Computed values

wurtzite gallium mononitride in P6_3mc, Si–vacancy defect pair (Si(Ga)–V(Ga)), in the q = -2 charge state
functional: r2SCAN
Q_N (Bader, single atom at r = 3.5 Å from the defect centre): -1.58 e
average Bader charge of 4 Ga atoms 4.2 Å from the defect center: 1.61 e
Q_Ga (Bader, single atom at r = 4.7 Å from the defect centre): 1.61 e

a-In–Ga–Zn–O with cation ratio In:Ga:Zn = 3:1:2, O atom (bonded to 4 In at 2.11 to 2.36 Å), defect-free quenched configuration #6
functional: r2SCAN
remark: such values missed their lab check; a learned potential made the glass
C_Q (e²qQ/h) of ¹⁷O: 1.46 MHz
electric-field-gradient (EFG) asymmetry η: 0.57

hexagonal La2O3 in P-3m1, vacancy of O, in its lowest form at each charge
functional: DD-r2SCAN
remark: not checked against measurements
Ω_rel at q = 0: 7.2 Å3
dE_f/dε for biaxial strain in the (001) plane, tension positive, q = 0: -54 meV/%
slope of defect formation energy vs. axial tensile strain, uniaxial stress in the [100] direction, q = 0: -10 meV/%

SiN:H (amorphous, H content 20 at.%, model Si44N62H26), reaction Si-N + H2 → Si-H + H-N of one molecule with one Si-N bond, for cleavage of one 1.78 Å bond chosen for its low final-state energy, with attack on Si bound to 4 N and the leaving N bridging 3 Si at 124° and 124° to the cleaved bond
functional: PBE0-D3(BJ) on r2SCAN+rVV10 geometries
remark: the glass is a bond-switching model
calculated E_g(Γ) before the molecule arrives: 5.71 eV
calculated reactant-state energy gap of the cell at the Gamma point (molecule alongside): 5.71 eV
calculated E_g (Γ point, TS): 5.89 eV
calculated zone-centre energy gap of the cell at the product geometry: 5.90 eV

gas-phase reaction SnMe(NMe2)3 → SnHMe(NMe2)2 + MeN=CH2
functional: transition-state theory on PBE0-D3(BJ)
remark: not checked against measurements
log10 of the first-order rate coefficient at the high-pressure limit, in s⁻¹, at 200 °C: -12.8
log10 of the first-order rate coefficient at the high-pressure limit, in s⁻¹, at 300 °C: -8.2
log10 of the first-order rate coefficient at the high-pressure limit, in s⁻¹, at 400 °C: -5.0

gas-phase dissociative electron attachment e⁻ + Si(nPr)F2 → SiF2⁻ + nPr
functional: PBE0-D3(BJ)//ωB97X-D3(BJ)
remark: not checked against measurements
thermodynamic threshold (T = 0 K): 1.31 eV

interstitial hydrogen in amorphous indium gallium zinc oxide (In:Ga:Zn = 2:1:2), charge +1, H bonded to an O whose neighbours are Ga at 1.98 Å, In at 2.24 Å, In at 2.31 Å, next O at 1.47 Å from the H
functional: r2SCAN
remark: a learned potential made the glass; this method's wavenumbers just missed their lab check
harmonic vibrational frequency of the O-H stretch: 2430 cm-1
O–H distance: 1.031 Å
net charge on H by Bader partitioning: 0.64 e

carbon-bridged OSG (SiCOH) with bridging CH2:O = 1:3 (model Si32C16O48H32), one Kr atom, bottleneck in one cell, ring of 8 Si + 3 C + 5 O, center 1.83 Å from the closest atom of the pristine glass, closest contact d(Kr–H) = 2.37 Å
functional: transition-state theory on r2SCAN+rVV10
remark: not checked against measurements; the glass is a bond-switching model; may hold only below about 10^5 Pa; uncertain by an order of magnitude or more; a real film may be far more permeable
log_10 of the 25 °C dilute-gas permeability through that cell, expressed in mol s⁻¹ m⁻¹ Pa⁻¹: -29.7

interstitial hydrogen in amorphous indium gallium zinc oxide (In:Ga:Zn = 4:2:3), N = 168 atoms, sample 3
functional: r2SCAN + transition-state theory
remark: a learned potential made the glass; the activation energy is too high, to judge by measurements; corrected for the glass's own relaxation
log₁₀ D_eff (cm² s⁻¹) at 100 °C, accounting for trapping in charge state -1, with the Fermi level at the conduction-band minimum: -18.1
log₁₀ D_eff (cm² s⁻¹) at 200 °C, accounting for trapping in charge state -1, with the Fermi level at the conduction-band minimum: -14.5
log₁₀ D_eff (cm² s⁻¹) at 300 °C, accounting for trapping in charge state -1, with the Fermi level at the conduction-band minimum: -12.1
log₁₀ D_eff (cm² s⁻¹) at 400 °C, accounting for trapping in charge state -1, with the Fermi level at the conduction-band minimum: -10.4

clean silicon (001) surface with a 2×1 reconstruction, reaction SiH4(g) → SiH3* + H* (dissociative adsorption) at facing atoms of two dimer rows (bare Si and bare Si), 2.36 nm² supercell
functional: transition-state theory on rev-vdW-DF2//r2SCAN+rVV10
remark: r2SCAN+rVV10 missed its lab check on barriers; a state with two lone dangling bonds may have a lower, spin-polarized form
log10(rate/s⁻¹) per free site from the gas at 1 Torr, 400 °C: 4.5
log10(rate/s⁻¹) per free site from the gas at 1 Torr, 600 °C: 4.1
log10(rate/s⁻¹) per free site from the gas at 1 Torr, 800 °C: 3.9
log10(rate/s⁻¹) per free site from the gas at 1 Torr, 1000 °C: 3.8
log10 of the surface reaction rate constant in s⁻¹, starting from the adsorbed state, at 400 °C: 11.6
log10 of the surface reaction rate constant in s⁻¹, starting from the adsorbed state, at 600 °C: 11.7

the reaction Al(CH3CH(CH2)CH3)Br2* → Al(CH3CH(CH2)CH3)Br* + Br* on Al-terminated Al3Ti(110)
functional: harmonic transition-state theory on r2SCAN+rVV10//rev-vdW-DF2
remark: the same calculation in rev-vdW-DF2 missed its lab check on barriers
log10 k_f(200 °C) in s⁻¹: 11.4
log10 k_f(300 °C) in s⁻¹: 11.6
log10 k_f(400 °C) in s⁻¹: 11.8
log10(k_rev/s⁻¹) at 300 °C, per site at unit coverages: 12.0
common logarithm of the reaction probability per molecule striking the surface from the gas at 300 °C: 0.0

fluorinated bixbyite In2O3(111), with 3.4 F per nm², reaction In* + 3 F* + 2 Hacac(g) → In vacancy + InF(acac)2(g) + 2 HF(g) at a top In atom (originally bonded to 3 O and 3 F), 1.78 nm² cell
functional: r2SCAN+rVV10
remark: this method missed its lab check on which materials etch
overall reaction energy, normalised to the number of atoms removed: 5.30 eV